Simulation summary

PBEsol predicts that orthorhombic Hf2ScKO6 (Amm2) has a calculated energy gap of 3.5 eV. mBJ gives monoclinic AlYLa2O6 (C2/m) (in the La2ScAlO6 lattice) (remark: doubtful) an average electron effective mass of 5.23 mₑ.